Simulation summary

Task: estimate the optB86b-vdW result for Si(C)[0] (next to 3 Mo and 1 Si) in trigonal MoSi2C3 in P3m1 (24-atom supercell).
Answer: DOS within ~0.4 eV of EF 0.338 states/eV per atom

Q: What does GGA-PBEsol give for the hexagonal Li2Pt (11-20) surface in P6/mmm (slab thickness = 8.3 Å)?
A: The DOS within ~0.2 eV of EF is 0.261 states/eV per atom.

Q: What does LAK give for rock-salt SnSe in Fm-3m (remark: doubtful: it includes the strain energy of another functional's geometry)?
A: The formation energy is -0.27 eV/atom.
Experimentally, SnSe (Pnma) has a formation enthalpy of -21.7 kcal/mol (298 K, hot-zone calorimetry).

Q: What does PBE+D3(BJ) give for a freestanding sheet of rhombohedral PbSiAs2 in R3m (3-layer)?
A: The cleavage energy Ecl is 0.26 J m-2.

Q: What does rSCAN give for the orthorhombic Ga3Al2AsSb4 (1 0 0) surface in Imm2 (slab thickness = 8.6 Å)?
A: The CBM depth below vacuum is 4.23 eV.

Q: What does rVV10 give for tetragonal ZnI2 in P4_2/nmc?
A: The atomic volume is 36.3 Å³/atom.

Q: What does r²SCAN give for C(N) (site 1 of 2) in orthorhombic HfZr2N3 in Immm (x_C = 6.67%) (remark: doubtful: the k-mesh, or the interpolation on it, may be too coarse)?
A: The DOS within ~0.4 eV of EF is 0.306 states/eV per atom.

Q: What does GGA-PBE give for a (110) thin film of WSi2 (about 11 Å thick, with niobium in place of the outermost tungsten)?
A: The DOS within ~0.2 eV of EF is 0.421 states/eV per atom.